formula & symmetry & case & functional & remark & result & measured \\
\hline
delta-GaSe & No. 186 & - & r²SCAN and r²SCAN+rVV10 & - & no 2.719; refractive index for light polarized along the c axis 2.384 & GaSe (phase not stated): refractive index 2.81 (single crystal, at 3391.3 nm, in the basal plane), refractive index 2.54 (single crystal, at 1152.3 nm, along c) \\
Sn3GeTe4 & No. 160 & - & r²SCAN+rVV10 & - & E_hull 19 meV/atom; atomization energy per atom 3.27 eV per atom; ρ 6.25 g/cm3; formation energy per atom including spin-orbit coupling -0.199 eV per atom & - \\
PdO2 & No. 164 & - & r²SCAN and r²SCAN+rVV10 & - & static relative permittivity 13.7 & - \\
SnMnAg2S4 & No. 121 & - & r²SCAN & without LO-TO splitting & highest Γ-point phonon frequency 327 cm^-1 & - \\
Sr6P3N & No. 148 & - & r²SCAN+rVV10 & - & mean atomic volume 31.2 Å³/atom & - \\
Fe2CuAgO4 & No. 187 & temp. 300 K & r²SCAN+U & - & frequency at 50% cumulative lattice thermal conductivity for 100 nm grains 113 cm^-1; frequency at 90% cumulative lattice thermal conductivity for 100 nm grains 253 cm^-1 & - \\
Tl4V2O7 & P-3m1 & - & r²SCAN & - & average self-force constant of Tl 44 N/m; average self-force constant of V 755 N/m; average self-force constant of O 209 N/m & - \\
VLaGe3 & No. 194 & - & r²SCAN & - & rms displacement of La along c at 298 K 0.079 Å; root mean square atomic displacement (La, ⊥ c, 298 K) 0.080 Å; rms displacement of V along c at 298 K 0.075 Å; root mean square atomic displacement (V, ⊥ c, 298 K) 0.069 Å; rms displacement of Ge along c at 298 K 0.084 Å; root mean square atomic displacement (Ge, ⊥ c, 298 K) 0.072 Å & - \\
Sr5Bi2Te2S6 & P-3m1 & - & r²SCAN+rVV10 & - & √⟨u²⟩ per Cartesian component for Sr at 0 K 0.042 Å; √⟨u²⟩ per Cartesian component for Bi at 0 K 0.038 Å; √⟨u²⟩ per Cartesian component for Te at 0 K 0.040 Å; √⟨u²⟩ per Cartesian component for S at 0 K 0.054 Å & - \\
Ti2HfN & No. 65 & - & r²SCAN & - & pressure coefficient dω/dp of the highest optical phonon 4.5 cm-1/GPa; Grueneisen coefficient of the highest-lying vibrational mode 1.09; lowest mode Grüneisen constant from 50 cm-1 upwards 0.65; B 157 GPa & - \\
BiCaSbO6 & No. 163 & temp. 600 K & r²SCAN & - & frequency at 50% cumulative lattice thermal conductivity for 100 nm grains 75 cm^-1; frequency at 90% cumulative lattice thermal conductivity for 100 nm grains 228 cm^-1 & - \\
Lu3RuO7 & Amm2 & at 600 K & r²SCAN & - & frequency at 50% cumulative lattice thermal conductivity for 100 nm grains 61 cm^-1; frequency at 90% cumulative lattice thermal conductivity for 100 nm grains 366 cm^-1 & - \\